Ca<sub>2</sub>ZnBi<sub>2</sub> (Ibam) | r2SCAN+rVV10 | plasma frequency: 0.95 eV | rms Fermi velocity: 3.93 ×10⁵ m/s | resistivity times mean free path: 218 ×10⁻¹⁶ Ω m² | lowest plasma frequency: 0.91 eV | highest plasma frequency: 1.02 eV | resistivity times mean free path along best axis: 194 ×10⁻¹⁶ Ω m²
ZrPdCuAl (P63mc) | DFT (r2SCAN) | plasma frequency: 3.39 eV | rms Fermi velocity: 3.21 ×10⁵ m/s | resistivity times mean free path: 15.8 ×10⁻¹⁶ Ω m² | lowest plasma frequency: 2.51 eV | highest plasma frequency: 3.75 eV | resistivity times mean free path along best axis: 13.7 ×10⁻¹⁶ Ω m²
ZrTi<sub>5</sub>Ga<sub>3</sub> (P6<sub>3</sub>/mcm) | DFT (r2SCAN) | plasma frequency: 2.47 eV | rms Fermi velocity: 2.36 ×10⁵ m/s | resistivity times mean free path: 20.8 ×10⁻¹⁶ Ω m² | lowest plasma frequency: 1.60 eV | highest plasma frequency: 3.64 eV | resistivity times mean free path along best axis: 10.4 ×10⁻¹⁶ Ω m²
Ni4GeSi3 (P21/m) | DFT (r2SCAN) | plasma frequency: 5.22 eV | rms Fermi velocity: 7.06 ×10⁵ m/s | resistivity times mean free path: 13.2 ×10⁻¹⁶ Ω m² | lowest plasma frequency: 4.65 eV | highest plasma frequency: 5.59 eV | resistivity times mean free path along best axis: 10.9 ×10⁻¹⁶ Ω m²
MgIr<sub>2</sub>Al<sub>2</sub> (P4/mbm) | DFT (r2SCAN) | plasma frequency: 5.19 eV | rms Fermi velocity: 7.97 ×10⁵ m/s | resistivity times mean free path: 15.2 ×10⁻¹⁶ Ω m² | lowest plasma frequency: 4.72 eV | highest plasma frequency: 5.41 eV | resistivity times mean free path along best axis: 15.1 ×10⁻¹⁶ Ω m²
YRh<sub>2</sub>Ga<sub>3</sub> (Cmcm) | DFT (r2SCAN) | plasma frequency: 4.19 eV | rms Fermi velocity: 5.60 ×10⁵ m/s | resistivity times mean free path: 16.5 ×10⁻¹⁶ Ω m² | lowest plasma frequency: 3.60 eV | highest plasma frequency: 4.72 eV | resistivity times mean free path along best axis: 13.3 ×10⁻¹⁶ Ω m²
Sr<sub>2</sub>ZnIn (Fm-3m) | DFT (r2SCAN) | plasma frequency: 4.72 eV | rms Fermi velocity: 6.04 ×10⁵ m/s | resistivity times mean free path: 14.6 ×10⁻¹⁶ Ω m²
SrCaF5 (P4/mmm) | DFT (r2SCAN) | plasma frequency: 0.50 eV | rms Fermi velocity: 1.11 ×10⁵ m/s | resistivity times mean free path: 270 ×10⁻¹⁶ Ω m² | lowest plasma frequency: 0.48 eV | highest plasma frequency: 0.51 eV | resistivity times mean free path along best axis: 257 ×10⁻¹⁶ Ω m²
La7Pt2Au2 (Imm2) | DFT (r2SCAN) | plasma frequency: 1.89 eV | rms Fermi velocity: 2.09 ×10⁵ m/s | resistivity times mean free path: 31.0 ×10⁻¹⁶ Ω m² | lowest plasma frequency: 1.60 eV | highest plasma frequency: 2.29 eV | resistivity times mean free path along best axis: 21.8 ×10⁻¹⁶ Ω m²
ScCu<sub>3</sub>Ge<sub>2</sub> (C2/m) | DFT (r2SCAN) | plasma frequency: 4.12 eV | rms Fermi velocity: 5.88 ×10⁵ m/s | resistivity times mean free path: 18.0 ×10⁻¹⁶ Ω m² | lowest plasma frequency: 2.84 eV | highest plasma frequency: 5.01 eV | resistivity times mean free path along best axis: 12.7 ×10⁻¹⁶ Ω m²
Sr<sub>4</sub>Pd (I4/mmm) | r2SCAN+rVV10 | plasma frequency: 2.39 eV | rms Fermi velocity: 3.72 ×10⁵ m/s | resistivity times mean free path: 36.1 ×10⁻¹⁶ Ω m² | lowest plasma frequency: 2.22 eV | highest plasma frequency: 2.71 eV | resistivity times mean free path along best axis: 28.3 ×10⁻¹⁶ Ω m²
Pt9CuIn2 (P4/mmm) | DFT (r2SCAN) | plasma frequency: 4.76 eV | rms Fermi velocity: 3.76 ×10⁵ m/s | resistivity times mean free path: 9.11 ×10⁻¹⁶ Ω m² | lowest plasma frequency: 4.14 eV | highest plasma frequency: 5.05 eV | resistivity times mean free path along best axis: 8.08 ×10⁻¹⁶ Ω m²